With r2SCAN, we obtain for Sc4In2O9 (space group P-3c1) a root mean square atomic displacement (Sc, ∥ c, 298 K) of 0.065 Å, an rms vibrational amplitude of scandium in a direction perpendicular to c at 298 K of 0.064 Å, a root mean square atomic displacement (In, ∥ c, 298 K) of 0.066 Å, an rms vibrational amplitude of indium in a direction perpendicular to c at 298 K of 0.062 Å, a root mean square atomic displacement (O, ∥ c, 298 K) of 0.077 Å and an rms vibrational amplitude of oxygen in a direction perpendicular to c at 298 K of 0.072 Å.
With HSE06 with spin–orbit coupling, we obtain for CaP₃ (space group P1̄) an undoped Seebeck coefficient at 300 K in the density-of-states scattering model of -496 μV/K, an undoped Seebeck coefficient at 600 K in the density-of-states scattering model of -286 μV/K and an undoped Seebeck coefficient at 900 K in the density-of-states scattering model of -213 μV/K.
Calculations on As₄BeMgSn₂ (space group I4̄) with r2SCAN+rVV10 and r2SCAN (remark: signs depend on the cell's orientation) yield an e14 of 0.04 C/m2, an e15 of -0.02 C/m2, an e31 of -0.04 C/m2 and an e36 of -0.03 C/m2.
With HSE06 with spin–orbit coupling, we obtain for free holes in Ba₂HfO₄ (space group I4/mmm) a 600 K Seebeck coefficient when doped to 1e+18 carriers per cubic centimeter of 771 μV/K, a 600 K Seebeck coefficient when doped to 1e+19 carriers per cubic centimeter of 573 μV/K, a 600 K Seebeck coefficient when doped to 1e+20 carriers per cubic centimeter of 376 μV/K and a 600 K Seebeck coefficient when doped to 1e+21 carriers per cubic centimeter of 187 μV/K.
With r2SCAN with spin–orbit coupling, we obtain for free carriers (electrons) in C₆H₆CuN₅ (space group Pmmn) a 300 K Seebeck coefficient when doped to 1e+18 carriers per cubic centimeter of -655 μV/K, a 300 K Seebeck coefficient when doped to 1e+19 carriers per cubic centimeter of -457 μV/K, a 300 K Seebeck coefficient when doped to 1e+20 carriers per cubic centimeter of -262 μV/K and a 300 K Seebeck coefficient when doped to 1e+21 carriers per cubic centimeter of -97 μV/K.
With r2SCAN and r2SCAN+rVV10, we obtain for AsBaCuS₄ (space group I4̄) a static dielectric constant of 10.7.
With r2SCAN, we obtain for Cu₃MnS₂Se₂ (space group Cmm2) (300 K) a grain-interior phonon thermal conductivity parallel to a at 100 nm grain size of 2.5 W/(m K), a lattice thermal conductivity along the b axis within a single 100 nm grain of 2.5 W/(m K) and an intragrain lattice thermal conductivity along c for a grain size of 100 nm of 2.5 W/(m K).
Calculations on CuGa₅Te₈ (space group P4̄2m) (600 K) with r2SCAN+rVV10 yield a phonon frequency below which 50% of the heat is carried of 33 cm⁻¹ and a phonon frequency below which 90% of the heat is carried of 67 cm⁻¹.
With r2SCAN with spin–orbit coupling, we obtain for electrons in BaAl2Ti2O8 (space group P-3) (remark: The electrons are so heavy that they may hop rather than move in bands, which the calculation assumes) a 600 K Seebeck coefficient when doped to 1e+18 carriers per cubic centimeter of -866 μV/K, a 600 K Seebeck coefficient when doped to 1e+19 carriers per cubic centimeter of -667 μV/K, a 600 K Seebeck coefficient when doped to 1e+20 carriers per cubic centimeter of -469 μV/K and a 600 K Seebeck coefficient when doped to 1e+21 carriers per cubic centimeter of -269 μV/K.
Calculations on BaGe₄O₉ (space group P321) (600 K) with r2SCAN yield a grain-interior phonon thermal conductivity parallel to a at 100 nm grain size of 1.3 W/(m K), a lattice thermal conductivity along the b axis within a single 100 nm grain of 1.3 W/(m K) and an intragrain lattice thermal conductivity along c for a grain size of 100 nm of 3.0 W/(m K).
With r2SCAN, we obtain for O₆V₂Zn (space group P1̄) (600 K) a κ_ph of 2.1 W/(m K), an isotopically pure κ_ph of 2.1 W/(m K), a phonon thermal conductivity κ_ph in grains of size 100 nm of 1.9 W/(m K), a phonon thermal diffusivity D_ph of 0.62 mm²/s, a heat capacity at constant volume (C_v) of 3.37 MJ/(m³ K) and a mode-heat-capacity-weighted average anharmonic linewidth as a percentage of frequency of 6.1.
Calculations on O₁₀SrV₄ (space group Cm) with r2SCAN+U and HSE06 yield an elastic stiffness C44 of 52.0 GPa, an elastic stiffness C55 of 35.6 GPa, an elastic stiffness C66 of 56.6 GPa, an elastic stiffness C15 of 0.5 GPa, an elastic stiffness C25 of -3.4 GPa and an elastic stiffness C35 of 6.8 GPa.